Formula & Symmetry & Case & Functional & Remark & Formation enthalpy [eV] \\
\hline
orthorhombic Sn1 Ti2 Zn1 & Pmmm & V_Ti^0, supercell size: 32 atoms, reference: pure elements & r²SCAN & doubtful: it includes the strain energy of another functional's geometry & 1.41 \\
Ni & Fm-3m & neutral C interstitial, 27-atom cell, from the pure elements & LDA & - & 0.80 \\
trigonal Al1 C1 Nb1 Ti1 & P-3m1 & V_Al^0, supercell size: 32 atoms, reference: pure elements & PET-OMat-S (machine-learned potential) & - & 2.74 \\
orthorhombic Ba1 O3 Ti1 & C2221 & Ti_Ba^0 (site 1 of 2), supercell size: 30 atoms, reference: pure elements & PBE & - & 2.94 \\
Cu3Au-type Ag3In & - & H_i^0, 32-atom supercell, In-rich conditions & LDA & - & 0.53 \\
ferroelectric LiTaO3 & R3c & Li_Ta^0, supercell size: 40 atoms, reference: pure elements & PBE & - & 13.29 \\
hexagonal Ba4 Nb2 O9 & P63/m & V_Ba^0 (site 3 of 3), supercell size: 30 atoms, reference: pure elements & PBE & doubtful: it includes the strain energy of another functional's geometry & 7.79 \\
2H-Si0.5Ge0.5 & - & V_Si^0, 36-atom supercell, Ge-rich conditions & PET-MAD-S 1.6 (machine-learned potential) & - & 3.06 \\
In2Ga2S3Se & P3m1 & neutral Ga vacancy (site 1 of 2), under +1.5% of biaxial strain in the (0001) plane, 32-atom cell, from the pure elements & PBE+D4 & doubtful: it includes the strain energy of another functional's geometry & 2.92 \\
tetragonal ordered Cd0.5Zn0.5O & P-4m2 & F_i^0, supercell size: 32 atoms, reference: pure elements & SevenNet-l3i5 (machine-learned potential) & - & -1.15 \\
monoclinic Al3 Ga1 In2 P6 & Cm & V_Al^0 (site 1 of 2), supercell size: 36 atoms, reference: pure elements & PET-OMat-S (machine-learned potential) & - & 4.87 \\
In4SbP3 & P-43m & neutral P-on-Sb antisite, 32-atom cell, from the pure elements & r2SCAN+rVV10 & doubtful: it includes the strain energy of another functional's geometry & -0.53 \\